Crystal & System & Theory & Remark & Result \\
\hline
decomposition of adsorbed SiClN(C(CH$_3$)(NCH$_3$))(CH$_3$) to adsorbed N,N'-dimethylacetamidinate and adsorbed SiCl over the Co/Si-terminated (100) surface of CoSi & Me-amd: N,N'-dimethylacetamidinate & optB88-vdW//rev-vdW-DF2 & the same calculation in rev-vdW-DF2 missed its lab check & energy barrier for the surface reaction from the adsorbed initial state 0.01 eV \\
the gas-phase reaction Ga(NEt2)3 → Ga(NEt2)2 + NEt2 & - & a collision-limit estimate on ωB97M-V//PBE0-D3(BJ) & not checked against measurements & upper-limit estimate of log10(k$_∞$ / s⁻¹) at T = 200 °C -13.3; upper-limit estimate of log10(k$_∞$ / s⁻¹) at T = 300 °C -7.4; upper-limit estimate of log10(k$_∞$ / s⁻¹) at T = 400 °C -3.2 \\
bare Ru(0001) & intact adsorbed SiMe3(NEt2), coverage 0.99 per nm² & r2SCAN on r2SCAN+rVV10 geometries & - & work function of the adsorbate-covered surface 3.39 eV \\
substrate-free HfO$_2$ film with a thickness of 5 cation layers, cut parallel to the (111) plane of the polar Pca21 crystal & c as polar axis, positive polar surface decorated with F⁻ and negative one with H⁺, areal density 1 per 45 Å² each & r2SCAN+rVV10 & not checked against measurements & mean Bader charge of the cations in cation layer 1 from the face the polarization points toward 2.65 e; mean Bader charge of the cations in cation layer 2 from the face the polarization points toward 2.66 e; mean Bader charge of the cations in cation layer 3 from the face the polarization points toward 2.66 e; mean Bader charge of the cations in cation layer 4 from the face the polarization points toward 2.67 e; mean Bader charge of the cations in cation layer 5 from the face the polarization points toward 2.64 e \\
Si0.5Ge0.5(100)-(2×1), with one H on each dimer atom & N atom (in C6H18N3Zr; bonded to 2 C and Zr; one of 3 alike) of the adsorbed product of the step Si-H* + Zr(NMe2)4 → Si-Zr(NMe2)3* + HNMe2, coverage 0.82 per nm² & HSE06 ΔSCF on r2SCAN+rVV10 geometries & not checked against measurements; one random arrangement of the alloy; the product may have lower forms & N 1s core-level shift relative to N bonded to 2 C and Zr in gas-phase Zr(NMe2)4 -0.03 eV \\
gas-phase reaction SiH3OCH(CH2N(CH3)2)(CH3) → SiH3OC(CH2)(CH3) + HN(CH3)2 & - & optB88-vdW//PBE0-D3(BJ) & not checked against measurements & ΔH$_r$(T = 298 K) 63.5 kJ/mol \\
MeOH adsorbed on bare Ge(100), with buckled dimers (p(2×2)) & non-dissociative adsorption, θ = 0.78 nm⁻² & ωB97M-V//r2SCAN+rVV10 & the same calculation in r2SCAN+rVV10 missed its lab check & adsorption energy E$_{ads}$ (negative = exothermic) -0.97 eV \\
oxygen vacancy in amorphous Ga–Zn–O (Ga:Zn = 1:2) & model 5 (156 atoms/cell), Fermi level at E$_C$, reservoir ½O$_2$ & HISS & a learned potential made the glass; not checked against measurements & E$_{form}$ (q = +2, most stable site) 4.33 eV; E$_{form}$ (q = 0, most stable site) 3.43 eV \\
gas-phase reaction NbCl4(SH) → NbCl4 + SH & - & ωB97M(2)//PBE0-D3(BJ) & not checked against measurements & bond dissociation energy at 298 K (as an enthalpy) 218.1 kJ/mol \\
product complex of the gas-phase protolysis Al(CH3CH(CH3)O)(CH3)2 + HI → Al(CH3)2I + CH3CH(CH3)OH & multiplicity: singlet & ωB97M-V//ωB97X-D3(BJ) & not checked against measurements & H − H(separated reactants) at 298 K -119.5 kJ/mol \\
an intermediate of the gas-phase oxidative addition RhCl(PF3) + SiH2Cl2 → RhH(SiHCl2)Cl(PF3) & triplet, with both the old and the new bonds & PBE0-D3(BJ)//ωB97X-D3(BJ) & not checked against measurements & H − H(separated reactants) at 298 K -59.2 kJ/mol \\
Ni(acac)2 adsorbed on Al/Ni-terminated NiAl(110) precovered with 1.8 acac per nm² & 1.64 nm² cell, acac: acetylacetonate & rev-vdW-DF2 & this method missed its lab check on clean surfaces & E$_{ads}$ (negative if bound) -1.62 eV; weakening of adsorption relative to the clean surface (positive if weaker) 0.15 eV \\